Computed values

Within r2SCAN meta-GGA, interstitial Cl in CoGa2Al6 [P-62m] is found to have a volume that one added Cl atom takes up of 39.5 Å³ and a change of the cell's net moment with one Cl atom added of 0.00 μB.

Within r2SCAN meta-GGA, chlorine in an interstitial position (Cl$_{\mathrm{i}}$) in Ta$_{2}$S [Pbcm, #57] (remark: with one S atom pushed out of its site) is found to have a volume that one added Cl atom takes up of 29.6 Å³.